Calculated properties

At the HSE06 on r2SCAN+rVV10 geometries level, a free-standing (101) film of 6 cation layers cut from polar orthorhombic (Pca21) ZrO2 (polar axis c, bare) (remark: not checked against measurements; it may have no barrier to the lower form; only metastable; the k-mesh can miss a band edge) shows an electron affinity χ of the positively poled surface, referenced to the bulk conduction band minimum of 0.97 eV and a bulk-referenced electron affinity (negative polarization face) of 2.56 eV. According to one-shot HSE06 on r2SCAN+rVV10 orbitals and geometries, an unsupported 5-cation-layer Hf0.5Zr0.5O2 (111) slab cleaved from the monoclinic P21/c phase (alternating Hf/Zr layers, coverage of 3 NH3 per 49 Å² surface cell on each side) (remark: not checked against measurements; sensitive to the arrangement of H; the k-mesh can miss a band edge) has an electron affinity χ referenced to the bulk CBM on the side with the higher vacuum level of 0.38 eV and an E_vac − E_CBM(bulk) at the face with the lower vacuum level of -0.22 eV. According to r2SCAN+rVV10, a slab model of the orthorhombic Pca21 HfO2 (101) surface (free-standing, 8 cation layers) (polar direction c, 36 Å² surface cell with 1 H⁺ attached to the negative face and 1 OH⁻ to the positive face) (remark: not checked against measurements; sensitive to the arrangement of H; the k-mesh can miss a band edge) has an electron affinity χ of the positively poled surface, referenced to the bulk conduction band minimum of 1.45 eV and a bulk-referenced electron affinity (negative polarization face) of 1.25 eV.